Computed values

Formula	Space group	Functional	Result
V3Al	P4/mmm	DFT (r2SCAN)	electric field gradient V_zz at Al 1.17 ×10²¹ V/m²; Al-site field-gradient asymmetry parameter 0.00; magnitude of the Al quadrupole coupling constant 4.16 MHz; highest nuclear quadrupole resonance frequency of aluminum 1.25 MHz
monoclinic InAs3O9	Cc, No. 9	DFT (r2SCAN)	electric field gradient V_zz at In 2.92 ×10²¹ V/m²; In-site field-gradient asymmetry parameter 0.60; magnitude of the In quadrupole coupling constant 54.4 MHz; highest nuclear quadrupole resonance frequency of indium 8.80 MHz
orthorhombic vanadium gallium arsenide V12Ga3As	Pmmm, No. 47	DFT (r2SCAN)	electric field gradient V_zz at As -1.13 ×10²¹ V/m²; As-site field-gradient asymmetry parameter 0.03; magnitude of the As quadrupole coupling constant 8.47 MHz; highest nuclear quadrupole resonance frequency of arsenic 4.23 MHz
monoclinic In3Ga2 intermetallic	C2/c, No. 15	DFT (r2SCAN)	electric field gradient V_zz at Ga -4.15 ×10²¹ V/m²; Ga-site field-gradient asymmetry parameter 0.46; magnitude of the Ga quadrupole coupling constant 17.2 MHz; highest nuclear quadrupole resonance frequency of gallium 8.89 MHz
orthorhombic silver nickel oxide Ag2Ni2O5	Fmmm, No. 69	r2SCAN+U	electric field gradient V_zz at Ag 7.54 ×10²¹ V/m²; Ag-site field-gradient asymmetry parameter 0.03; electric field gradient V_zz at Ni 3.67 ×10²¹ V/m²; Ni-site field-gradient asymmetry parameter 0.41; magnitude of the Ni quadrupole coupling constant 14.4 MHz; highest nuclear quadrupole resonance frequency of nickel 7.39 MHz
monoclinic barium lanthanum silver sulfide BaLaAgS3	C2/m, No. 12	r2SCAN+rVV10	electric field gradient V_zz at La 2.58 ×10²¹ V/m²; La-site field-gradient asymmetry parameter 0.99; magnitude of the La quadrupole coupling constant 12.8 MHz; highest nuclear quadrupole resonance frequency of lanthanum 2.46 MHz
Y2TiPt3Ga4	P-4m2	DFT (r2SCAN)	electric field gradient V_zz at Y 5.18 ×10²¹ V/m²; Y-site field-gradient asymmetry parameter 0.69; electric field gradient V_zz at Ti 0.83 ×10²¹ V/m²; Ti-site field-gradient asymmetry parameter 0.00; magnitude of the Ti quadrupole coupling constant 4.97 MHz; highest nuclear quadrupole resonance frequency of titanium 1.07 MHz
monoclinic Tl8I4Br3F	C2/m, No. 12	r2SCAN+rVV10	electric field gradient V_zz at F -1.73 ×10²¹ V/m²; F-site field-gradient asymmetry parameter 0.14
Pb2CuUS5	Cmc21	DFT (r2SCAN)	electric field gradient V_zz at Cu 4.38 ×10²¹ V/m²; Cu-site field-gradient asymmetry parameter 0.88; magnitude of the Cu quadrupole coupling constant 23.3 MHz; highest nuclear quadrupole resonance frequency of copper 13.0 MHz
orthorhombic Rb2TeOF4	Cmcm, No. 63	DFT (r2SCAN)	electric field gradient V_zz at Te -83.1 ×10²¹ V/m²; Te-site field-gradient asymmetry parameter 0.01; electric field gradient V_zz at O 12.7 ×10²¹ V/m²; O-site field-gradient asymmetry parameter 0.06; magnitude of the O quadrupole coupling constant 7.85 MHz; highest nuclear quadrupole resonance frequency of oxygen 2.35 MHz
monoclinic Ni2Cu5Zn5 intermetallic	C2/m, No. 12	DFT (r2SCAN)	electric field gradient V_zz at Ni 1.60 ×10²¹ V/m²; Ni-site field-gradient asymmetry parameter 0.42; magnitude of the Ni quadrupole coupling constant 6.29 MHz; highest nuclear quadrupole resonance frequency of nickel 3.23 MHz
MgZnCoF6	P-31c	r2SCAN+U	electric field gradient V_zz at Mg 0.186 ×10²¹ V/m²; Mg-site field-gradient asymmetry parameter 0.00; magnitude of the Mg quadrupole coupling constant 0.895 MHz; highest nuclear quadrupole resonance frequency of magnesium 0.268 MHz; electric field gradient V_zz at Zn 1.21 ×10²¹ V/m²; Zn-site field-gradient asymmetry parameter 0.00
tetragonal MgZr3Cu4 intermetallic	I4/mmm, No. 139	DFT (r2SCAN)	electric field gradient V_zz at Mg 0.22 ×10²¹ V/m²; Mg-site field-gradient asymmetry parameter 0.00; magnitude of the Mg quadrupole coupling constant 1.04 MHz; highest nuclear quadrupole resonance frequency of magnesium 0.313 MHz; electric field gradient V_zz at Cu 1.13 ×10²¹ V/m²; Cu-site field-gradient asymmetry parameter 0.15
Ni6Pt5Cu	Immm	DFT (r2SCAN)	electric field gradient V_zz at Cu 1.52 ×10²¹ V/m²; Cu-site field-gradient asymmetry parameter 0.68; magnitude of the Cu quadrupole coupling constant 8.09 MHz; highest nuclear quadrupole resonance frequency of copper 4.35 MHz
orthorhombic RaBF4Cl	Pmn2_1, No. 31	DFT (r2SCAN)	electric field gradient V_zz at Ra -6.06 ×10²¹ V/m²; Ra-site field-gradient asymmetry parameter 0.67; electric field gradient V_zz at B -0.18 ×10²¹ V/m²; B-site field-gradient asymmetry parameter 0.54; magnitude of the B quadrupole coupling constant 0.176 MHz; highest nuclear quadrupole resonance frequency of boron 0.092 MHz
monoclinic thallium manganese vanadium fluoride TlMnVF6	C2, No. 5	r2SCAN+U	electric field gradient V_zz at Tl -4.68 ×10²¹ V/m²; Tl-site field-gradient asymmetry parameter 0.11; electric field gradient V_zz at Mn 2.29 ×10²¹ V/m²; Mn-site field-gradient asymmetry parameter 0.43; magnitude of the Mn quadrupole coupling constant 18.2 MHz; highest nuclear quadrupole resonance frequency of manganese 5.29 MHz